With r2SCAN+rVV10, we obtain for a single Au adatom at a B step (with a triangular microfacet) of Mg(0001) (remark: the adatom is metastable, as it's lower once it enters or rearranges the surface) a closest Mg contact distance at the base of the step of 2.55 Å and a size of the Hirshfeld local spin moment at the step foot of 0.00 Bohr magnetons.